Within DFT (r2SCAN), KPF₆ (potassium hexafluorophosphate) (R3̄) is found to have a magnetization M of 0.00 Bohr magnetons per atom. potassium palladium hydride (K₂PdH₄) (I4/mmm) was studied in DFT (r2SCAN), where its mean atomic volume equals 18.5 Å³/atom.